Relaxed structures from a DFT study of interstitial Ga near the interface of amorphous Al2O3 on amorphous InGaZn4O7

They can include metastable forms and reference structures, such as a clean host or a free molecule. Learned potentials proposed many of the starting structures, and made any amorphous part.

A periodic cell (Al52Ga12In11O155Zn44, charge +1), relaxed in r2SCAN:
274
Lattice="11 0 0 0 11 0 0 0 25.5228" pbc="T T T"
Al 3.614 1.37 0.041
Zn 3.58 4.42 0.051
Zn 0.535 1.342 0.159
O 5.516 3.895 0.176
O 8.56 7.778 0.187
Zn 2.265 6.957 0.335
Al 10.662 4.606 0.354
Zn 10.515 7.923 0.431
Zn 5.088 8.662 0.38
Ga 6.646 0.521 0.516
O 7.006 9.752 0.589
In 7.55 5.839 0.651
O 3.21 8.855 0.789
Zn 8.618 2.316 1.433
O 2.984 5.62 1.442
O 6.003 7.215 1.442
O 3.965 1.843 1.714
O 10.421 1.555 1.816
O 7.742 3.996 2.045
O 6.882 1.362 2.138
O 10.828 4.481 2.148
O 0.87 7.604 2.082
In 7.733 8.464 2.115
In 5.692 3.182 2.255
Zn 4.458 6.52 2.379
Zn 1.346 5.702 2.557
O 8.686 6.612 2.587
Zn 2.367 8.874 2.601
Zn 10.688 10.882 2.737
O 9.528 9.35 2.958
O 1.669 10.664 3.017
Ga 3.064 0.932 3.052
Zn 0.331 2.763 3.142
O 4.819 4.843 3.291
Zn 10.453 7.646 3.462
In 8.931 4.796 3.607
O 3.792 7.904 3.629
O 6.954 9.586 3.665
O 2.145 2.393 3.802
Zn 6.298 0.617 3.858
O 4.388 10.944 3.87
O 5.481 2.49 4.353
O 1.913 5.445 4.434
Zn 5.279 8.934 4.434
Ga 8.65 10.009 4.605
O 10.164 3.339 4.676
In 3.387 3.821 4.673
O 10.288 0.141 4.759
Zn 5.736 5.679 4.761
O 0.906 8.366 4.804
O 9.912 6.318 5.035
Zn 2.572 7.269 5.033
Zn 1.071 10.318 5.025
O 7.557 4.978 5.259
O 7.675 0.435 5.363
O 6.319 7.322 5.5
In 0.336 4.791 5.717
Zn 4.28 0.383 5.758
Ga 8.105 6.841 5.835
Zn 9.411 1.569 5.859
O 8.857 8.651 5.864
In 6.419 3.194 6.124
O 4.649 4.644 6.071
O 2.406 0.117 6.186
O 5.186 9.668 6.271
In 10.737 7.939 6.519
O 1.769 3.496 6.568
O 3.224 7.675 6.803
Zn 1.478 1.581 6.941
Zn 6.681 10.785 6.937
O 5.381 1.418 7.024
O 8.189 2.487 7.114
Zn 5.189 7.923 7.106
O 0.485 6.134 7.385
O 10.66 1.386 7.522
Zn 2.759 9.529 7.455
O 0.804 9.264 7.609
O 8.586 6.815 7.711
Zn 4.632 5.045 7.994
O 6.17 3.926 8.189
Zn 2.241 6.774 8.209
Ga 1.931 3.767 8.444
Zn 4.184 1.127 8.533
Zn 9.697 2.815 8.482
Zn 7.277 5.474 8.517
Zn 0.042 10.756 8.519
O 5.706 6.751 8.568
Zn 6.911 2.177 8.677
O 6.977 10.118 8.725
O 2.507 2.039 8.781
O 3.006 5.11 8.889
Zn 10.289 5.653 8.914
O 3.874 10.229 8.899
In 8.125 8.423 8.998
O 0.325 3.872 9.343
O 8.739 4.508 9.289
O 9.523 9.899 9.541
O 5.602 1.366 9.927
O 2.526 7.602 9.889
O 8.492 1.981 9.981
O 1.159 10.856 10.101
Zn 5.613 10.29 10.16
O 10.603 6.842 10.376
Ga 8.601 0.208 10.506
Zn 5.443 7.171 10.454
In 2.835 9.537 10.645
O 7.495 7.508 10.761
In 2.042 1.622 10.85
Ga 8.341 3.66 10.92
Ga 1.267 7.115 11.117
Zn 10.769 9.693 11.165
Ga 5.292 2.504 11.327
Zn 0.351 4.355 11.347
O 4.835 8.848 11.309
O 3.594 3.136 11.375
O 6.608 3.81 11.463
O 7.205 10.608 11.609
O 3.28 0.231 11.802
O 9.899 0.31 11.804
Zn 9.176 6.795 11.761
O 9.506 4.666 11.916
O 1.262 8.744 11.972
O 0.687 2.595 12.079
O 5.005 6.117 12.072
Zn 3.506 4.892 12.18
O 1.645 5.63 12.152
Zn 7.507 8.766 12.406
O 9.466 8.658 12.463
Ga 10.249 1.685 12.883
Zn 6.578 5.294 12.87
O 5.483 1.432 12.952
Ga 7.197 0.735 13.096
O 8.402 2.113 13.14
Zn 4.611 7.781 13.086
Al 3.941 0.459 13.369
O 8.092 6.4 13.536
Zn 0.027 8.739 13.597
Zn 9.609 5.015 13.944
O 2.88 7.433 13.941
Al 1.717 5.892 14.117
O 6.389 8.395 14.084
Zn 1.619 2.777 14.155
O 3.076 4.541 14.179
O 0.161 6.934 14.23
O 3.218 1.706 14.266
Zn 4.595 3.071 14.266
O 4.181 9.944 14.329
O 0.105 1.426 14.425
O 6.293 4.136 14.441
O 0.414 4.397 14.355
Ga 8.158 3.374 14.735
O 7.156 10.795 14.678
O 1.24 9.78 14.757
Al 2.768 8.879 14.934
Al 7.67 7.402 14.967
Al 5.743 9.806 15.271
Al 0.372 0.137 15.541
O 9.126 7.969 15.856
O 7.968 2.011 16.025
Al 10.958 6.969 15.987
O 9.703 10.559 15.968
Al 8.126 0.303 16.078
Al 5.954 4.886 16.105
O 4.416 5.828 16.094
O 1.558 5.876 16.061
O 1.9 3.264 16.192
Al 0.379 4.339 16.191
Al 3.209 4.459 16.177
O 4.732 3.321 16.266
O 6.966 6.432 16.253
O 5.296 0.217 16.581
O 10.031 5.598 16.576
O 3.144 8.418 16.589
O 6.341 8.947 16.704
Al 9.767 9.137 17.005
O 0.945 0.587 17.052
O 7.382 4.203 17.091
O 0.348 8.349 17.073
Al 4.779 1.815 17.198
O 10.7 3.147 17.281
Al 1.463 2.158 17.526
Al 8.544 5.468 17.536
Al 3.562 6.573 17.512
Al 7.767 2.569 17.707
O 7.687 0.051 17.792
Al 6.464 7.548 17.856
Al 1.925 8.73 17.854
O 3.225 1.612 17.959
O 3.142 4.826 17.976
Al 6.037 10.302 18.007
O 6.11 2.353 18.352
O 5.073 6.647 18.502
O 7.8 6.669 18.622
O 2.431 7.282 18.67
O 9.484 9.513 18.704
O 8.999 1.976 18.857
O 2.194 10.099 18.882
O 1.291 2.943 19.14
Al 10.377 3.222 19.054
O 9.181 4.607 19.057
O 6.015 8.896 19.119
O 5.03 0.178 19.343
Al 8.988 0.226 19.255
Al 3.256 0.452 19.27
Al 2.564 4.228 19.522
Al 5.706 3.169 19.846
O 6.474 4.741 20.1
O 1.153 5.349 20.086
Al 5.219 5.993 20.137
Al 9.996 8.545 20.081
O 3.948 3.153 20.173
Al 8.23 5.647 20.163
O 0.72 8.463 20.194
O 10.665 0.315 20.3
Al 2.009 7.02 20.365
O 9.389 7.008 20.489
Al 1.172 10.196 20.462
Al 5.033 8.704 20.596
O 7.771 10.982 20.564
O 3.595 5.623 20.675
Al 6.079 0.404 20.85
O 2.433 0.468 20.848
O 10.504 3.106 20.941
O 3.31 8.385 21.011
O 5.879 2.105 21.236
O 5.858 7.23 21.233
Al 0.598 4.393 21.431
O 9.465 9.229 21.64
Al 10.737 1.511 21.682
O 5.312 10.046 21.68
Al 4.194 2.67 21.917
O 8.38 5.579 22.034
O 2.208 3.792 22.088
O 1.835 6.675 22.166
Al 9.026 7.335 22.202
Al 8.405 10.561 22.238
O 0.931 10.109 22.404
Al 3.29 5.383 22.543
Al 2.328 0.354 22.631
O 9.238 1.196 22.555
O 3.933 1.185 22.847
Al 2.973 8.111 22.776
O 4.703 4.124 22.855
O 6.849 0.349 23.05
O 1.046 1.668 22.969
O 10.806 4.84 22.98
O 7.639 7.945 23.049
Al 5.97 7.261 23.115
O 4.205 6.871 23.202
Al 8.967 4.604 23.34
O 10.431 7.539 23.291
O 7.551 3.418 23.408
Al 10.609 9.352 23.41
Al 5.073 10.604 23.408
O 3.256 9.87 23.512
Al 7.893 1.703 23.577
Al 0.804 6.391 23.668
Al 1.626 3.313 23.808
O 8.968 9.99 23.908
Al 6.042 4.243 24.013
O 2.277 5.139 24.125
O 5.756 8.904 24.106
O 6.514 5.909 24.236
O 1.915 7.905 24.243
Al 7.707 8.926 24.564
O 2.994 2.774 24.802
Al 2.116 9.593 25.031
O 5.047 0.431 25.11
O 0.373 3.188 25.128
O 9.065 4.767 25.125
O 0.287 9.577 25.13
O 8.014 1.512 25.299
O 0.329 6.169 25.439
O 2.169 0.344 25.506

A periodic cell (Al52Ga12In11O155Zn44, charge +1), relaxed in r2SCAN:
274
Lattice="11 0 0 0 11 0 0 0 25.5228" pbc="T T T"
Al 3.606 1.372 0.042
Zn 3.552 4.402 0.06
Zn 0.542 1.347 0.22
O 5.497 3.879 0.18
O 8.561 7.774 0.184
Al 10.66 4.598 0.361
Zn 2.229 6.968 0.376
Zn 5.081 8.644 0.395
Ga 6.634 0.511 0.522
Zn 10.509 7.911 0.482
O 7.001 9.743 0.589
In 7.554 5.826 0.673
O 3.198 8.848 0.797
Zn 8.617 2.303 1.441
O 2.983 5.608 1.446
O 6.006 7.204 1.437
O 3.94 1.872 1.707
O 10.419 1.55 1.85
O 6.871 1.366 2.134
O 7.75 3.982 2.067
O 10.842 4.476 2.15
O 0.871 7.592 2.089
In 7.744 8.453 2.127
In 5.69 3.186 2.284
Zn 4.463 6.507 2.387
Zn 1.355 5.692 2.596
O 8.699 6.597 2.57
Zn 2.359 8.882 2.645
Zn 10.722 10.884 2.813
O 9.54 9.347 2.969
O 1.674 10.667 3.038
Ga 3.051 0.937 3.056
Zn 0.344 2.772 3.167
O 4.867 4.866 3.336
Zn 10.48 7.659 3.526
In 8.949 4.806 3.636
O 3.792 7.887 3.628
O 6.952 9.554 3.677
Zn 6.329 0.587 3.844
O 2.163 2.416 3.82
O 4.417 10.957 3.798
O 5.46 2.482 4.402
Zn 5.249 8.943 4.444
O 1.948 5.436 4.456
Ga 8.66 9.98 4.626
O 10.204 3.347 4.705
In 3.433 3.827 4.684
O 10.293 0.13 4.804
Zn 5.735 5.749 4.841
O 0.937 8.341 4.829
O 9.961 6.283 5.052
Zn 2.615 7.264 5.082
Zn 1.039 10.289 5.229
O 7.563 4.998 5.265
O 7.672 0.404 5.361
O 6.363 7.37 5.588
Zn 4.34 0.553 5.663
In 0.379 4.797 5.762
O 8.927 8.612 5.841
Zn 9.447 1.569 5.874
Ga 8.136 6.826 5.926
O 2.487 0.243 6.149
O 4.666 4.643 6.112
In 6.464 3.235 6.168
O 5.012 9.735 6.214
In 10.778 7.91 6.589
O 1.856 3.579 6.668
O 3.289 7.662 6.839
Zn 6.641 10.735 6.89
O 5.45 1.427 7.048
Zn 1.562 1.65 6.969
O 8.231 2.473 7.102
Zn 5.368 8.105 7.249
Zn 2.92 9.579 7.335
O 0.843 9.471 7.388
O 10.745 1.478 7.537
O 0.585 6.132 7.458
O 8.744 6.803 7.747
Zn 4.71 5.083 8.002
O 6.269 3.98 8.232
Zn 2.375 6.751 8.237
O 6.731 9.547 8.407
Zn 4.253 1.125 8.544
Zn 9.735 2.835 8.495
Ga 2.004 3.803 8.535
Zn 0.083 10.822 8.521
O 5.633 6.721 8.562
Zn 7.002 2.24 8.71
O 2.601 2.08 8.862
Zn 7.324 5.548 8.865
O 3.891 10.24 8.916
Zn 10.284 5.677 8.972
O 3.149 5.077 9.149
In 8.279 8.395 9.129
O 8.835 4.406 9.349
O 0.435 3.939 9.458
O 9.518 10.023 9.539
O 5.704 1.335 9.908
O 2.4 7.631 9.889
O 8.604 1.921 9.983
Zn 5.68 10.165 10.061
O 1.196 10.902 10.137
O 10.478 7.006 10.375
Zn 5.549 7.23 10.425
O 7.564 6.971 10.463
Ga 8.589 0.244 10.723
In 2.872 9.54 10.659
In 2.15 1.622 10.913
Ga 8.425 3.546 11.029
Ga 1.148 7.158 11.123
Zn 10.802 9.708 11.079
Zn 3.475 5.068 11.245
Ga 5.398 2.422 11.331
O 4.78 8.779 11.295
O 7.183 10.303 11.299
O 6.632 3.811 11.379
Zn 0.386 4.337 11.418
O 3.701 3.134 11.517
O 3.476 0.262 11.786
Zn 9.023 6.828 11.826
O 9.567 4.697 11.945
O 9.918 0.154 12.009
O 4.965 6.076 11.952
O 1.226 8.787 11.98
O 1.706 5.655 12.079
O 0.736 2.541 12.178
O 9.319 8.617 12.607
O 8.439 2.263 12.704
Zn 6.527 5.29 12.739
Ga 10.216 1.688 12.844
Zn 4.642 7.725 13.026
Zn 7.647 9.495 12.98
O 5.568 1.619 13.129
Al 4.039 0.509 13.408
O 8.078 6.188 13.593
Zn 10.971 8.786 13.566
Zn 4.331 3.236 13.897
Zn 9.451 4.771 13.916
O 2.93 7.476 13.916
Ga 7.12 2.374 13.981
Zn 1.61 2.908 14.119
Al 1.816 5.963 14.068
O 3.077 1.679 14.208
O 0.292 7.025 14.222
O 6.335 8.242 14.161
O 6.284 4.033 14.303
O 3.027 4.578 14.281
O 4.186 9.97 14.331
O 0.428 4.486 14.405
O 10.736 1.56 14.603
O 7.123 10.627 14.58
O 1.218 9.88 14.698
Al 7.68 7.283 14.94
Al 2.753 8.933 14.882
Al 5.732 9.687 15.247
Ga 9.515 2.974 15.423
Al 0.292 0.137 15.531
O 7.871 1.853 15.79
O 9.129 7.941 15.806
Al 10.972 7.02 15.938
Al 8.01 0.102 15.985
Al 6.045 4.736 16.027
O 9.651 10.52 15.99
O 4.752 3.215 16.127
Al 3.309 4.396 16.142
O 4.533 5.75 16.103
O 1.631 5.973 16.115
O 1.889 3.288 16.235
Al 0.517 4.511 16.258
O 7.084 6.278 16.264
O 3.142 8.448 16.541
O 5.298 0.156 16.567
O 10.1 5.671 16.659
O 6.401 8.921 16.738
O 0.867 0.622 17.027
O 10.483 3.191 17.02
O 7.456 4.017 17.042
O 0.35 8.394 17.042
Al 9.74 9.083 16.997
Al 4.749 1.757 17.105
Al 1.596 2.083 17.481
Al 8.512 5.414 17.486
Al 3.556 6.538 17.451
Al 7.652 2.33 17.642
O 7.631 0.167 17.755
Al 1.935 8.71 17.824
O 3.24 1.539 17.949
O 3.195 4.779 17.948
Al 6.469 7.527 17.894
Al 6.027 10.281 18.026
O 6.012 2.312 18.304
O 5.037 6.684 18.5
O 7.78 6.608 18.621
O 2.427 7.254 18.631
O 9.018 1.941 18.741
O 9.407 9.488 18.678
O 1.181 3.027 18.916
O 2.177 10.088 18.851
Al 10.32 3.208 18.981
O 9.189 4.593 19.035
O 6.062 8.886 19.145
Al 9.004 0.213 19.251
Al 3.277 0.392 19.291
O 5.03 0.131 19.37
Al 2.543 4.249 19.489
Al 5.631 3.151 19.796
O 6.429 4.706 20.048
O 3.868 3.112 20.141
O 1.143 5.335 20.061
Al 8.225 5.614 20.143
Al 5.201 5.98 20.115
O 0.696 8.449 20.15
Al 9.966 8.517 20.054
O 10.646 0.297 20.267
Al 2.006 7.013 20.34
Al 1.149 10.171 20.445
O 7.768 0.01 20.537
O 9.385 6.976 20.472
O 3.576 5.602 20.648
Al 5.039 8.681 20.597
O 2.4 0.452 20.828
Al 6.079 0.399 20.905
O 10.538 3.066 20.864
O 3.3 8.374 20.99
O 5.835 2.112 21.195
O 5.849 7.198 21.226
Al 0.568 4.389 21.413
O 9.421 9.21 21.596
Al 10.734 1.495 21.665
O 5.308 10.013 21.69
Al 4.158 2.663 21.902
O 8.354 5.556 22.012
O 2.182 3.78 22.063
O 1.821 6.667 22.144
Al 9.007 7.321 22.183
Al 8.404 10.556 22.216
O 0.899 10.095 22.38
O 9.232 1.195 22.534
Al 3.271 5.368 22.531
Al 2.307 0.337 22.624
O 3.918 1.161 22.811
O 4.684 4.112 22.838
Al 2.959 8.094 22.768
O 1.036 1.658 22.942
O 6.833 0.362 22.99
O 10.772 4.818 22.956
Al 5.961 7.237 23.117
O 7.628 7.922 23.051
O 4.194 6.855 23.181
Al 8.933 4.605 23.346
O 10.422 7.527 23.26
O 7.531 3.405 23.408
Al 10.602 9.331 23.424
Al 5.05 10.58 23.412
O 3.233 9.856 23.5
Al 7.89 1.694 23.574
Al 0.797 6.384 23.665
Al 1.609 3.301 23.795
O 8.953 9.979 23.881
Al 6.016 4.227 24.019
O 2.252 5.12 24.102
O 5.743 8.892 24.108
O 6.508 5.888 24.234
O 1.913 7.884 24.24
Al 7.701 8.909 24.565
O 2.993 2.762 24.767
Al 2.107 9.578 25.04
O 5.04 0.433 25.095
O 0.369 3.176 25.127
O 9.058 4.754 25.127
O 0.28 9.552 25.126
O 8.009 1.489 25.294
O 0.315 6.162 25.428
O 2.161 0.34 25.49

A periodic cell (Al52Ga12In11O155Zn44, charge +1), relaxed in r2SCAN:
274
Lattice="11 0 0 0 11 0 0 0 25.5228" pbc="T T T"
Al 3.579 1.337 0.021
Zn 3.51 4.359 0.073
Zn 0.517 1.317 0.238
O 5.439 3.8 0.152
O 8.543 7.743 0.173
Al 10.621 4.556 0.35
Zn 2.173 6.948 0.397
Zn 5.063 8.616 0.406
Ga 6.61 0.477 0.511
Zn 10.468 7.849 0.548
O 6.994 9.712 0.568
In 7.529 5.798 0.679
O 3.176 8.818 0.794
Zn 8.585 2.278 1.425
O 2.952 5.582 1.435
O 5.98 7.188 1.438
O 3.908 1.831 1.684
O 10.386 1.522 1.834
O 7.704 3.957 2.034
O 6.835 1.355 2.103
O 10.816 4.439 2.13
O 0.87 7.556 2.082
In 7.728 8.431 2.132
In 5.643 3.162 2.267
Zn 4.426 6.495 2.379
O 8.669 6.56 2.517
Zn 1.332 5.634 2.604
Zn 2.349 8.867 2.655
Zn 10.712 10.862 2.797
O 9.537 9.314 2.979
O 1.672 10.658 3.014
Ga 3.045 0.929 3.062
Zn 0.331 2.74 3.167
O 4.821 4.838 3.305
Zn 10.508 7.659 3.524
In 8.948 4.778 3.581
O 3.795 7.89 3.628
O 6.967 9.575 3.665
Zn 6.342 0.591 3.817
O 2.147 2.397 3.822
O 4.422 10.931 3.791
O 5.399 2.464 4.409
Zn 5.232 9.01 4.408
O 1.903 5.443 4.469
Ga 8.671 10.005 4.628
O 10.184 3.347 4.682
In 3.397 3.836 4.719
Zn 5.744 5.763 4.734
O 10.312 0.138 4.782
O 0.962 8.399 4.802
O 9.932 6.372 5.016
Zn 2.587 7.248 5.053
O 7.559 5.018 5.194
Zn 1.088 10.355 5.191
O 7.692 0.468 5.302
O 6.377 7.39 5.475
Zn 4.392 0.639 5.629
Zn 9.448 1.626 5.79
In 0.322 4.817 5.801
Ga 8.158 6.851 5.829
O 8.884 8.718 5.966
O 2.548 0.298 6.133
In 6.467 3.314 6.109
O 4.693 4.716 6.087
O 5.111 9.772 6.255
O 1.918 3.613 6.642
In 10.817 8.011 6.555
O 3.26 7.702 6.811
Zn 1.538 1.697 6.883
Zn 6.681 10.847 6.865
O 8.23 2.552 7.019
Zn 5.245 7.99 7.035
O 5.461 1.518 7.054
Zn 2.943 9.643 7.316
O 0.9 9.549 7.393
O 10.754 1.487 7.512
O 0.57 6.237 7.487
O 8.679 6.801 7.671
Zn 4.72 5.125 7.979
O 6.289 4.052 8.248
Zn 2.362 6.809 8.243
Zn 9.719 2.918 8.332
Zn 4.222 1.138 8.493
Ga 2.045 3.844 8.501
O 5.632 6.83 8.509
Zn 6.908 2.215 8.581
O 7.078 10.249 8.646
Zn 0.125 10.867 8.553
Zn 7.338 5.665 8.692
In 8.271 8.586 8.742
O 2.649 2.154 8.916
O 3.924 10.253 8.92
Zn 10.348 5.777 8.983
O 3.177 5.138 9.167
O 8.862 4.559 9.264
O 0.458 3.983 9.394
O 9.642 9.962 9.637
O 8.518 1.977 9.807
O 5.624 1.405 9.895
O 2.284 7.693 9.901
Zn 5.683 10.297 10.138
O 1.239 0.001 10.19
O 7.617 7.285 10.294
Zn 5.631 7.34 10.381
Ga 8.503 0.248 10.464
In 2.856 9.588 10.633
Ga 8.456 3.605 10.751
O 10.479 6.548 10.812
In 2.263 1.699 10.938
Zn 3.594 5.16 11.178
Ga 1.137 7.199 11.212
Zn 0.559 4.382 11.298
O 4.776 8.833 11.274
Zn 10.839 10.084 11.293
Ga 5.518 2.388 11.381
O 7.129 10.603 11.44
O 6.831 3.681 11.55
O 3.885 3.242 11.653
Zn 8.884 7.384 11.702
O 9.766 0.593 11.847
O 3.474 0.268 11.852
O 9.766 3.911 12.005
O 5.102 6.143 11.956
O 1.169 8.857 12.004
O 1.84 5.706 12.144
O 0.995 2.646 12.28
Ga 10.211 2.09 12.717
Zn 6.587 5.207 12.765
O 9.348 8.92 12.758
Zn 4.772 7.841 12.991
O 5.608 1.528 13.136
Zn 7.719 9.896 13.08
O 8.131 6.283 13.448
Al 4.069 0.528 13.453
Zn 9.789 5.286 13.505
Zn 0.035 8.733 13.614
Zn 4.237 3.341 13.697
O 8.644 2.453 13.789
O 3.011 7.54 13.919
Al 1.985 6.07 14.038
O 0.19 6.805 14.073
O 6.453 8.463 14.128
Zn 1.596 2.755 14.213
O 3.209 1.722 14.316
Ga 6.935 2.202 14.26
O 6.157 3.995 14.323
O 2.837 4.511 14.321
O 4.229 10.009 14.411
O 10.922 1.453 14.489
O 10.692 4.083 14.691
O 1.269 9.781 14.742
O 7.138 10.917 14.744
Al 7.698 7.37 14.844
Al 2.846 8.95 14.95
Al 5.784 9.821 15.317
Ga 9.673 2.621 15.392
Al 0.338 0.071 15.505
O 9.183 7.938 15.722
Al 10.918 6.973 15.884
Al 5.926 4.789 15.989
O 4.396 5.757 16.041
O 1.454 5.903 15.952
O 9.669 10.542 16.006
Al 8.055 0.221 16.223
O 7.998 1.967 16.176
O 1.754 3.267 16.249
Al 3.233 4.327 16.163
O 7.021 6.394 16.156
O 4.731 3.26 16.271
Al 0.346 4.465 16.345
O 5.366 0.222 16.65
O 3.143 8.376 16.585
O 10.043 5.717 16.773
O 6.28 8.908 16.753
O 7.338 4.199 16.945
O 0.916 0.597 16.988
O 0.364 8.353 16.966
Al 9.758 9.072 16.974
O 10.309 3.161 17.091
Al 4.872 1.813 17.248
Al 8.394 5.531 17.403
Al 1.663 2.021 17.5
Al 3.545 6.52 17.467
Al 1.905 8.668 17.843
Al 7.864 2.788 17.875
O 3.064 4.78 17.92
Al 6.392 7.533 17.892
O 7.681 10.852 17.885
O 3.294 1.527 17.989
Al 6.007 10.249 18.091
O 6.185 2.372 18.404
O 5.036 6.557 18.467
O 7.734 6.629 18.621
O 2.398 7.207 18.636
O 9.5 9.374 18.675
O 9.042 1.803 18.823
O 1.165 2.955 18.912
O 2.164 10.057 18.852
Al 10.315 3.079 19.024
O 8.9 4.336 18.952
O 5.914 8.821 19.155
Al 8.958 0.08 19.276
Al 3.276 0.349 19.325
O 5.042 0.16 19.403
Al 2.515 4.216 19.499
Al 5.639 3.12 19.886
O 1.094 5.278 20.044
Al 9.971 8.36 20.025
O 3.863 3.092 20.142
O 6.398 4.696 20.099
Al 8.153 5.525 20.139
Al 5.161 5.951 20.132
O 0.697 8.38 20.153
O 10.628 0.221 20.304
O 9.439 6.786 20.437
Al 1.981 6.958 20.35
Al 1.117 10.111 20.471
O 3.526 5.572 20.629
Al 4.974 8.643 20.646
O 7.726 10.926 20.564
O 2.378 0.382 20.852
O 10.514 3.034 20.867
Al 6.07 0.372 20.981
O 3.246 8.324 21.004
O 5.802 7.166 21.238
O 5.797 2.083 21.274
Al 0.541 4.362 21.426
O 9.311 9.066 21.499
Al 10.696 1.445 21.669
O 5.234 9.988 21.701
Al 4.088 2.63 21.93
O 2.159 3.729 22.049
O 8.288 5.508 22.004
O 1.781 6.599 22.143
Al 8.975 7.267 22.152
Al 8.404 10.465 22.198
O 0.859 10.024 22.409
O 9.193 1.135 22.515
Al 3.232 5.328 22.549
Al 2.266 0.287 22.656
O 3.866 1.124 22.834
O 4.643 4.089 22.829
Al 2.913 8.048 22.784
O 0.997 1.616 22.928
O 10.723 4.777 22.948
O 6.808 0.289 22.98
Al 5.928 7.187 23.139
O 7.6 7.856 23.055
O 4.153 6.813 23.183
O 10.391 7.476 23.235
Al 8.88 4.565 23.345
O 7.492 3.352 23.394
Al 5.01 10.517 23.433
Al 10.619 9.251 23.503
O 3.203 9.8 23.505
Al 7.856 1.637 23.557
Al 0.753 6.332 23.672
Al 1.567 3.256 23.797
O 8.962 9.903 23.841
Al 5.977 4.174 24.018
O 2.2 5.07 24.093
O 5.713 8.841 24.106
O 6.468 5.835 24.241
O 1.862 7.843 24.237
Al 7.687 8.861 24.557
O 2.957 2.73 24.755
O 5.009 0.38 25.091
O 0.326 3.135 25.111
O 9.02 4.716 25.113
Al 2.083 9.538 25.056
O 0.259 9.493 25.185
O 7.992 1.435 25.271
O 2.127 0.312 25.425
O 0.272 6.123 25.425
